First-principles data

MS2 run on KGaCuAs2 (P-4m2) finished: calculated electronic band gap = 0.0 eV
PBEsol run on FeVC (P3m1) finished: cell length a = 2.856 angstrom, unit-cell parameter c = 4.166 angstrom, ρ = 6.704 g/cm3, average nearest-neighbor distance = 1.928 angstrom, minimum first-shell coordination distance d_min of C = 1.894 angstrom, maximum distance from C to its first-shell neighbors = 1.995 angstrom